DFT results

KScSe2 (P-3m1) | DFT (PBEsol) | wavenumber of the lowest-lying optical phonon at the Brillouin zone centre (negative if imaginary) 92.22 1/cm | average ε_∞ 6.663 | directionally averaged long-wavelength refractive index 2.581 | birefringence Δn (n_e − n_o) -0.529
Nb2GaP (R-3m) | DFT (PBEsol) | wavenumber of the lowest-lying optical phonon at the Brillouin zone centre (negative if imaginary) 166.1 1/cm
ordered Mg0.5Zn0.5Te (I-42d), biaxial ε_∥ = -0.5%, (110) plane | HSEsol+SOC | wavenumber of the lowest-lying optical phonon at the Brillouin zone centre (negative if imaginary) 54.67 1/cm
SrGeN2 (I-42d) | DFT (PBEsol) | wavenumber of the lowest-lying optical phonon at the Brillouin zone centre (negative if imaginary) 127.9 1/cm | average ε_∞ 5.813 | directionally averaged long-wavelength refractive index 2.411 | birefringence Δn (n_e − n_o) -0.119
Zr3TiO8 (P-43m) | r2SCAN meta-GGA | wavenumber of the lowest-lying optical phonon at the Brillouin zone centre (negative if imaginary) 140.5 1/cm
Ta3V2 (I4/mmm) | r2SCAN meta-GGA | wavenumber of the lowest-lying optical phonon at the Brillouin zone centre (negative if imaginary) 67.99 1/cm
BeCd2O3 (Imm2), -2.4% biaxial strain in the (001) plane, other dimensions held | DFT (PBEsol) | wavenumber of the lowest-lying optical phonon at the Brillouin zone centre (negative if imaginary) 53.04 1/cm
PbCdSnS3 (P3m1), (0001) plane strained biaxially by +1.5%, remaining dimensions unchanged | HSE06 hybrid DFT | wavenumber of the lowest-lying optical phonon at the Brillouin zone centre (negative if imaginary) 14.76 1/cm
NaAlBiH (P63mc) | PET-OMat-S (machine-learned potential) | wavenumber of the lowest-lying optical phonon at the Brillouin zone centre (negative if imaginary) 27.23 1/cm
Ni5GeSi (P4/mmm) | HSE06 hybrid DFT | wavenumber of the lowest-lying optical phonon at the Brillouin zone centre (negative if imaginary) 135.2 1/cm
Rb4ZnSb2 (R-3m) | PET-MAD-S 1.6 (machine-learned potential) | wavenumber of the lowest-lying optical phonon at the Brillouin zone centre (negative if imaginary) 27.63 1/cm
BBr3 (P63/m), at a pressure of 2 GPa | PBEsol+D3 | wavenumber of the lowest-lying optical phonon at the Brillouin zone centre (negative if imaginary) 48.87 1/cm
CuAlSnS4 (I-4) | MACE-MPA-0 (machine-learned potential) | wavenumber of the lowest-lying optical phonon at the Brillouin zone centre (negative if imaginary) 82.14 1/cm
K2NiF4-type Ba2SnO4, +1.5% shear deformation between [001] and [100] | PBEsol0 | wavenumber of the lowest-lying optical phonon at the Brillouin zone centre (negative if imaginary) 92.12 1/cm
BaBiO2I (I4mm), +2.25% shear deformation between [100] and [001] | r2SCAN meta-GGA | wavenumber of the lowest-lying optical phonon at the Brillouin zone centre (negative if imaginary) 52.80 1/cm | average ε_∞ 5.093 | directionally averaged long-wavelength refractive index 2.257
Pt7Ni (Fm-3m) | HSE06 hybrid DFT | wavenumber of the lowest-lying optical phonon at the Brillouin zone centre (negative if imaginary) 77.20 1/cm
Ta4Mo3 (P6/mmm) | HSE06 hybrid DFT | wavenumber of the lowest-lying optical phonon at the Brillouin zone centre (negative if imaginary) 105.3 1/cm
In4Bi (P-3m1) | HSE06 hybrid DFT | wavenumber of the lowest-lying optical phonon at the Brillouin zone centre (negative if imaginary) 16.73 1/cm
CsSrI3 (Cmcm) | PET-OMat-S (machine-learned potential) | wavenumber of the lowest-lying optical phonon at the Brillouin zone centre (negative if imaginary) 22.76 1/cm
MoAs (P63/mmc) | r2SCAN meta-GGA | wavenumber of the lowest-lying optical phonon at the Brillouin zone centre (negative if imaginary) 101.0 1/cm
CsNaSe (P-6m2) | PET-OMAD-S (machine-learned potential) | wavenumber of the lowest-lying optical phonon at the Brillouin zone centre (negative if imaginary) 51.99 1/cm | isotropic average of the lattice thermal conductivity tensor at 300 K 0.793 W m⁻¹ K⁻¹ | basal-plane (⊥ c) lattice thermal conductivity at T = 300 K 0.808 W m⁻¹ K⁻¹ | c-axis lattice thermal conductivity at 300 K 0.763 W m⁻¹ K⁻¹ | Tr(κ_L)/3 at 300 K with zero isotopic mass variance 0.797 W m⁻¹ K⁻¹
CuAl2-type AgIn2 | HISS | wavenumber of the lowest-lying optical phonon at the Brillouin zone centre (negative if imaginary) 53.19 1/cm
MgY4Se7 (Cm) | DFT (PBEsol) | wavenumber of the lowest-lying optical phonon at the Brillouin zone centre (negative if imaginary) 41.68 1/cm
SrCuGe (P63/mmc), +1.6% biaxial strain in the (11-20) plane | DFT (PBEsol) | wavenumber of the lowest-lying optical phonon at the Brillouin zone centre (negative if imaginary) 64.42 1/cm
ordered Pb2CdSe2.5Te0.5 (P-3m1) | DFT (PBEsol) | wavenumber of the lowest-lying optical phonon at the Brillouin zone centre (negative if imaginary) 28.77 1/cm
Mo2WSi6 (C222) | r2SCAN meta-GGA | wavenumber of the lowest-lying optical phonon at the Brillouin zone centre (negative if imaginary) 176.2 1/cm
MnV3P2 (I4mm) | r2SCAN meta-GGA | wavenumber of the lowest-lying optical phonon at the Brillouin zone centre (negative if imaginary) 155.4 1/cm
Pd3In (Pm-3m) | HSE06 hybrid DFT | wavenumber of the lowest-lying optical phonon at the Brillouin zone centre (negative if imaginary) 118.2 1/cm
Be2CuAlS4 (I-42m) | r2SCAN meta-GGA | wavenumber of the lowest-lying optical phonon at the Brillouin zone centre (negative if imaginary) 127.4 1/cm | average ε_∞ 5.500 | directionally averaged long-wavelength refractive index 2.345 | birefringence Δn (n_e − n_o) 0.015
LiAlI4 (I-4) | Hartree-Fock+SOC | wavenumber of the lowest-lying optical phonon at the Brillouin zone centre (negative if imaginary) 23.49 1/cm
CsO (Cmce) | GAM | wavenumber of the lowest-lying optical phonon at the Brillouin zone centre (negative if imaginary) 32.19 1/cm | average ε_∞ 3.234 | directionally averaged long-wavelength refractive index 1.798
Sc6AlN7 (I4/mmm) | PET-OMAD-S (machine-learned potential) | wavenumber of the lowest-lying optical phonon at the Brillouin zone centre (negative if imaginary) 38.41 1/cm